Formula & Space group & Case & Method & Remark & Result \\
\hline
zircon-type ZrSiO$_4$ & - & Pt$_{\mathrm{Si}}$ center & r2SCAN & this charge state isn't settled & minimum Pt–O interatomic distance in charge state +2 1.80 angstrom; Pt off-site displacement, q = +2 0.31 angstrom \\
3C-silicon carbide & - & Br$_{\mathrm{C}}$ center, q = +1 & HSE06 & from a small supercell, whose images affect the defect strongly & onsite force constant Φ$_{ii}$ of the bromine atom along any direction 13.7 eV/Å² \\
monoclinic HfO2 & P21/c & Ba on Hf's site next to interstitial Cu, charge +1, spin 1, about C1 symmetry, nucleus: Cu with 4 O at 1.90 to 1.93 Å and 2 Hf at 2.55 to 2.56 Å, part of the defect and with the most spin & DD-PBE0 on HSE06 geometries & not checked against measurements & ⁶³Cu quadrupole coupling constant C$_Q$ 16.8 MHz \\
zinc-blende SiGe & - & Ga$_{\mathrm{Si}}$-P$_{\mathrm{Ge}}$ pair, an ordered alloy, charge 0, C3v symmetry, local vibrational mode: the 3rd highest of 4, mostly of atoms other than the defect's P, 2-fold degenerate, in a phonon gap & PBEsol at r2SCAN's lattice & its lab check passed, but had no case like this & vibrational wavenumber in the harmonic approximation using a cell with 64 sites and a single k point 265 1/cm \\
amorphous In-Ga-Zn-O (In:Ga:Zn = 1:3:6) & - & 42 Zn atoms, no defects, quench #7 & LAK on r2SCAN geometries & such values missed their lab check; a learned potential made the glass & mean absolute ⁶⁷Zn quadrupolar coupling constant C_Q over all sites 21.4 MHz; average magnitude of C_Q(⁶⁷Zn) for the 38 Zn atoms bonded to 4 O 20.8 MHz; average magnitude of C_Q(⁶⁷Zn) for the 3 Zn atoms bonded to 5 O 16.2 MHz \\
amorphous gallium zinc oxide with an atomic Ga:Zn ratio of 5:1 & - & Ga atom (bonded to 5 O; 3.37 Å from the defect) at interstitial H (charge -1; as a hydroxyl; nearest metals Ga at 2.4 Å, Ga at 2.6 Å, Ga at 2.7 Å, Zn at 3.0 Å and Ga at 3.2 Å) & r2SCAN & not checked against measurements; a learned potential made the glass; metals trap two of the electrons; without the cell's charged background, about 0.2 eV higher per unit of positive charge; with the core hole its sign may differ & Ga 1s BE shift (initial state only) vs. mean Ga BE of the defect-free film -0.45 eV; Ga 1s BE shift (initial state only, same atom, defective minus pristine) -0.09 eV \\
HMe-amd adsorbed on Al-terminated Ni2Al3(10-11) & - & HMe-amd: N,N'-dimethylacetamidine & rev-vdW-DF2 & this method missed its lab check & ΔE$_{ads}$ (negative for stable adsorption) -2.61 eV; E$_{form}$ (ref. CH$_4$(g), NH$_3$(g), H$_2$(g)) 1.94 eV \\
amorphous gallium zinc oxide with an atomic Ga:Zn ratio of 1:1 & - & O atom (bonded to 1 Ga and 2 Zn; 3.39 Å from the defect) at interstitial H (charge -1; as a hydroxyl; nearest metals Zn at 2.6 Å, Ga at 2.6 Å, Zn at 2.7 Å, Zn at 2.8 Å and Ga at 2.9 Å) & HSE06 on r2SCAN geometries & such values missed their lab check; a learned potential made the glass; metals trap two of the electrons & ¹⁷O quadrupolar coupling constant C_Q 4.24 MHz \\
bare Cu(110) & - & ordered monolayer of the phosphonic acid C4H11O3P (R-PO(OH)2 → RPO3H* + ½ H2, R = butyl), 4.46 molecules per nm², 2 per cell & rev-vdW-DF2 & - & n(gauche) for the tail bonds 0 per cell; average number of molecule–surface bonds 2.5 per molecule; mean O_ads–Cu_surf bond length 2.02 angstrom \\
a shorted capacitor of polar (Pca21) Hf0.5Zr0.5O2 (001) on Ti-ended TiN(111) and under W(110) & - & 8 cation planes thick, ordered alloy, rock-salt TiN and bcc W strained to fit the film, abrupt single-domain model, polarization counted from cubic fluorite, at the top electrode & TASK on r2SCAN+rVV10 geometries & the same calculation in r2SCAN+rVV10 missed its lab check; includes any change in the interface's bonding & change in electron Schottky barrier height on polarization reversal (P away from minus toward the electrode) -0.70 eV \\
amorphous indium gallium oxide with an atomic In:Ga ratio of 2:1 & - & O atom (bonded to 4 In; 3.53 Å from the defect) at an O vacancy holding one H (charge +1; as H on metal; the missing O was bonded to 2 In and 1 Ga; nearest metals Ga at 1.9 Å, In at 2.1 Å, In at 2.7 Å, In at 3.3 Å and In at 3.5 Å) & LAK on r2SCAN geometries & such values missed their lab check; a learned potential made the glass & ¹⁷O quadrupolar coupling constant C_Q -1.68 MHz \\
gallium arsenide & - & Ga$_{\mathrm{As}}$-Ga$_{\mathrm{As}}$ pair, charge -1, spin 1/2, about C1 symmetry, nucleus: As with 4 Ga at 2.45 to 2.49 Å, 4.14 Å from the atom with the most spin & r2SCAN on HSE06 geometries & sensitive to the k-mesh & ∫(ρ↑ − ρ↓) dV over the atom's Voronoi cell 0.041 electrons \\
hexagonal hafnium diboride & P6/mmm, no. 191 & Fe$_{\mathrm{B}}$ center & r2SCAN & - & QTAIM atomic charge q(Fe) -0.74 e; μ(Fe) 1.45 Bohr magnetons; Ω$_{rel}$ 10.8 Å^3; nearest Fe–B separation 1.92 angstrom \\
amorphous indium gallium oxide with an atomic In:Ga ratio of 1:1 & - & O atom (neighbours Ga at 1.91 Å (which has 5 O), In at 2.10 Å (5 O), In at 2.12 Å (6 O)), non-defective cell, melt-quench realization 8, spectrum broadened by 1 eV, photon energies calibrated using the experimental ZnO peak & r2SCAN with a full core hole & not checked against measurements; a learned potential made the glass & cross section at the 1st of 4 maxima in the O K-edge NEXAFS spectrum 0.98 Mb; σ$_{peak}$ (O K-edge, 2nd of 4 peaks) 0.72 Mb; maximum cross-section of the 3rd of 4 peaks in the O K-edge absorption spectrum 0.64 Mb; oxygen K-edge X-ray absorption cross section at peak 4 of 4 0.43 Mb \\
oxygen atom transfer between Ir(CH$_2$CHCH$_2$)(CO)$_3$ and N$_2$O to give IrO(CH$_2$CHCH$_2$)(CO)$_3$ and N$_2$ in the gas phase & - & - & ωB97M-V//ωB97X-D3(BJ) & - & Eckart transmission coefficient for the highest-energy transition state at 100 °C 1.5; Eckart transmission coefficient for the highest-energy transition state at 200 °C 1.3; Eckart transmission coefficient for the highest-energy transition state at 300 °C 1.2; Eckart transmission coefficient for the highest-energy transition state at 400 °C 1.1 \\
gaseous GaMe3(NMe3) & - & name: trimethyl(trimethylamine)gallium & binary-encounter-Bethe (BEB) theory on G0W0 levels//ωB97X-D3(BJ) & not checked against measurements & k$_{ion}$ (Maxwellian electrons, k$_{BT}$ = 2 eV) 6.7e-16 m³/s; k$_{ion}$ (Maxwellian electrons, k$_{BT}$ = 3 eV) 5.2e-15 m³/s; k$_{ion}$ (Maxwellian electrons, k$_{BT}$ = 5 eV) 3.3e-14 m³/s; k$_{ion}$ (Maxwellian electrons, k$_{BT}$ = 10 eV) 1.7e-13 m³/s \\
alpha-quartz germanium dioxide & - & Hf$_{\mathrm{Ge}}$-Si$_{\mathrm{Ge}}$ pair, charge +1, spin 1/2, about C1 symmetry, nucleus: O with 1 Si at 1.60 Å and 1 Ge at 1.76 Å, 2.53 Å from the atom with the most spin & HSE06 & HSE06, which gave the structure, may spread the hole too far & ¹⁷O principal hyperfine coupling constant (smallest in magnitude) 17.3 MHz; ¹⁷O principal hyperfine coupling constant (middle by magnitude) 17.5 MHz; ¹⁷O A-tensor eigenvalue of largest magnitude -53.3 MHz; core-polarization contribution to the ¹⁷O isotropic hyperfine coupling constant 19.9 MHz \\
MgO & Fm-3m & F on O's site next to Sc on Mg's site, charge 0, spin 1, about Cs symmetry, nucleus: Mg with 5 O at 2.03 to 2.14 Å, 2.93 Å from the atom with the most spin, mean of 2 alike & r2SCAN on HSE06 geometries & the ground state is unsure; the isotropic part lacks core polarization & ²⁵Mg isotropic hyperfine coupling constant -31.4 MHz; axial component b of the ²⁵Mg hyperfine tensor (A$_∥$ = A$_{iso}$ + 2b) -1.54 MHz \\
hydroxylated α-Al2O3(0001), with 15.3 bridging OH per nm² & - & band of the bend of CH bonded to two C (mixed with the C-C stretch of CH bonded to two C; the 4th highest in wavenumber of 9 such; one mode per cell) at the reacting site after the step O-H* + SiPh(OMe)3 → O-SiPh(OMe)2* + MeOH, 1.4 nm² cell & rev-vdW-DF2 & such values missed their lab check in r2SCAN+rVV10; the product may have lower forms & harmonic vibrational wavenumber ν̃ 1067 1/cm \\
cubic yttrium oxide & - & Hf$_{\mathrm{Y}}$-V$_{\mathrm{O}}$ pair, ground-state configuration in each charge state & HSEsol & not checked against measurements & (+1/0) CTL above the VBM 5.11 eV; dε(+1/0)/dP, referenced to the VBM 9 meV/GPa; pressure coefficient of the depth of the (+1/0) charge transition level below the conduction band edge 18 meV/GPa \\
reaction Ti(CH3CH(CH2)CH3)CpCl2* → TiCpCl2* + CH3CH(CH2)CH3* on Al-terminated Al3Ti(110) & - & - & harmonic transition-state theory on optB88-vdW//rev-vdW-DF2 & the same calculation in rev-vdW-DF2 missed its lab check on barriers; an adsorbate's ring lies on the surface, and has nearly left its metal; the saddle is mainly another motion than the bond's breaking & decadic logarithm of the forward rate coefficient in s⁻¹ at 200 °C 5.8; decadic logarithm of the forward rate coefficient in s⁻¹ at 300 °C 7.1; decadic logarithm of the forward rate coefficient in s⁻¹ at 400 °C 8.0 \\
gaseous SnH2(NH2) & - & name: amidodihydridotin & binary-encounter-Bethe (BEB) theory on G0W0 levels//ωB97X-D3(BJ) & not checked against measurements & total electron-impact ionization cross section at 50 eV 8.11 Å²; total electron-impact ionization cross section at 70 eV 8.15 Å²; total electron-impact ionization cross section at 100 eV 7.60 Å²; total electron-impact ionization cross section at 200 eV 5.69 Å²; total electron-impact ionization cross section at 500 eV 3.20 Å²; total electron-impact ionization cross section at 1000 eV 1.90 Å² \\
cubic tungsten mononitride & Pm$\bar{3}$m, no. 221 & Rh$_{\mathrm{N}}$ center, Δμ$_i$ ≤ 0 and vacancy E$_f$ ≥ 0 as the only bounds on the rich limits, no limits from other compounds & r2SCAN & not checked against measurements & dissolution energy of Rh from bulk Rh (W-rich) 2.80 eV; dissolution energy of Rh from bulk Rh (N-rich) 3.75 eV \\
amorphous indium gallium oxide with an atomic In:Ga ratio of 1:2 & - & In atom (with a share of the trapped electrons; neighbours O at 2.14, 2.15, 2.18 and 2.32 Å; nearest metal Ga at 2.68 Å; 4.67 Å from the defect) at an O vacancy holding one H (charge -1; as H on metal; the missing O was bonded to 3 Ga; nearest metals Ga at 2.0 Å, Ga at 2.0 Å, Ga at 2.6 Å, In at 3.2 Å and Ga at 3.3 Å) & r2SCAN ΔSCF & not checked against measurements; a learned potential made the glass; metals trap two of the electrons, and in HSE06 such forms are almost never as stable as charge +1; without the cell's charged background, about 0.2 eV higher per unit of positive charge & In 3d chemical shift in binding energy, referenced to the average of all In sites in the defect-free film -0.66 eV \\
Al(N(CH$_3$)$_2$)F(ads) on NiAl(100) (Al-terminated) & - & - & rev-vdW-DF2 & - & net Bader charge of the adsorbate -0.66 e; work function shift on adsorption at 1 adsorbate per 1.0 nm² 0.20 eV; wavenumber of the stiffest harmonic adsorbate mode 2999 1/cm \\
tungsten disulfide & - & S primary knock-on atom (PKA), 2H polytype, 3 W bonds, 150-atom cell, 0 K, lattice relaxed with r2SCAN+rVV10, recoil direction [0.8 -1 0.2 -0.14], 60° from a bond, straight path passing 1.4 Å from the S atom 2.8 Å ahead, single trajectory, initial kinetic energy 14.3 eV & r2SCAN molecular dynamics & - & potential energy relative to the perfect crystal at 40.05 fs 8.09 eV; potential energy relative to the perfect crystal at 58.88 fs 11.28 eV; potential energy relative to the perfect crystal at 90.58 fs 11.15 eV; potential energy relative to the perfect crystal at 130.73 fs 9.75 eV; potential energy relative to the perfect crystal at 197.23 fs 10.71 eV; potential energy relative to the perfect crystal at 296.9 fs 9.83 eV \\
single Y adatom on the Ti(0001) surface & - & - & PBEsol & the program warned about an electronic state & nearest-neighbour distance to Ti at the saddle point for the most facile hop 2.83 angstrom; z$_{TS}$ − z$_{top}$(clean) for the lowest-barrier hop 2.28 angstrom; abs(μ$_{spin}$) on the adatom (Hirshfeld, easiest-hop saddle) 0.01 Bohr magnetons \\
aqueous-phase [Sn(C$_6$H$_4$O$_2$)(OH)$_3$(H$_2$O)]− & - & octahedral, singlet, ligand bound by 2 phenolic O; ligand, in any protonation state: catecholate & ωB97M-V/SMD//B3LYP-D4 with no outer waters & - & Sn–O (ligand phenolic) Wiberg bond order 0.47; minimum Sn–OH Wiberg bond order 0.57; largest Sn–hydroxide Wiberg bond order 0.59; Sn–O(water) Wiberg bond order 0.21 \\
the aqueous equilibrium [Hf(OH)4(H2O)2] + C6H5NO2 ⇌ [Hf(C6H4NO2)(OH)3(H2O)2] + H2O & - & ligand, in any protonation state: picolinate & r2SCAN-D4/SMD//B3LYP-D4 with 12 explicit outer waters & not checked against measurements, and ωB97M-V/SMD's mean absolute error on binding constants is 2.5 log units & log K$_{eq}$ at 25 °C 4.1 \\
hexagonal La$_2$O$_3$ with a bare (0001) surface & - & C atom (bonded to O and 2 C, and to O of the surface) of intact adsorbed acetylacetone (enol), surface coverage 0.83 nm⁻² & PBEsol ΔSCF on r2SCAN+rVV10 geometries & not checked against measurements; at best metastable, as a reacted form is lower; a little less sure, as it converged slowly & C 1s XPS chemical shift with respect to the C atom of gaseous acetylacetone that is bonded to O and 2 C and lies 1.31, 1.38 and 1.49 Å from its non-hydrogen neighbours -0.57 eV \\
vitreous GeSe & - & one H2O molecule, diffusion bottleneck in a single cell, its center 2.62 Å from the closest atom of the guest-free glass, closest contact d(H–Se) = 2.33 Å & r2SCAN+rVV10 & a learned potential made the glass & jump length across the barrier 3.7 angstrom; max net atomic shift over the hop (glass atoms only) 0.5 angstrom; single-hop migration barrier from the shallower site (coarser settings) 0.30 eV; ΔE‡ for that one hop from the deeper to the shallower site (coarser settings) 0.43 eV \\
decomposition of surface-bound HCOOH to surface-bound COOH and H on Mo(110) with 7.1 coadsorbed CO per nm² & - & 1.12 nm² surface supercell & harmonic transition-state theory on r2SCAN+rVV10//rev-vdW-DF2 & the same calculation in rev-vdW-DF2 missed its lab check on clean surfaces' barriers; the barrier may be too high, as the path starts above the reactants' lowest state; any barrier to entering the layer is left out & log₁₀ of the reaction probability per gas-surface collision at 300 °C, without blocking by the layer 0.0 \\